Computed values

We ran PBE on the (010) face of WMo (space group Cmmm) (9.0 Å thick film) and found that its γ_surf is 3.04 J m-2.
We ran SevenNet-0 (machine-learned potential) on the (010) surface of Al2InGa2P3As2 (space group Cm) (4.0 Å film) and found that its γ_surf is 0.51 J m-2.